Simulation summary

Task: estimate the PBEsol ΔSCF on r²SCAN+rVV10 geometries result for a surface Mg atom (bonded to 5 O, and to Cl of the adsorbate; 0.1 Å above the adsorbate-free surface's top heavy atom; one of 2 alike) beside intact adsorbed SiH2Cl2 on bare, unpassivated (100) MgO (coverage 0.71 per nm²) (remark: its lab check passed, but had no case like this; a bond of the surface opens).
Answer: Mg 2p3/2 BE shift from the substrate signal 0.70 eV